Simulation summary

Q: What does r2SCAN meta-GGA give for Au2Ga3In [P-4m2, #115]?
A: The N(E_F) is 0.30 per eV per atom.

Q: What does r2SCAN meta-GGA give for Co7Mg4Sb6 [Im-3m, #229]?
A: The N(E_F) is 0.24 per eV per atom.